Calculated properties

With r2SCAN molecular dynamics, we obtain for the recoil ejection of H from the surface of Si(111), with one H on each top Si atom (kick 25° from the outward normal at a random open azimuth to the H atom, which has 1 H-Si bond to the surface and is outermost, 1.15 nm² cell at 0 K, one trajectory after a recoil of 3.886 eV) a magnetic moment within the H's atomic spheres (at 2.46 fs) of 0.00 μB, a magnetic moment within the H's atomic spheres (at 5.24 fs) of 0.00 μB, a magnetic moment within the H's atomic spheres (at 10.72 fs) of 0.34 μB, a magnetic moment within the H's atomic spheres (at 18.07 fs) of 0.37 μB and a magnetic moment within the H's atomic spheres (at 27.63 fs) of 0.38 μB.